Calculated properties

According to SCAN+rVV10, TaRuAs in F-43m has an average electron effective mass of 0.22 m_e.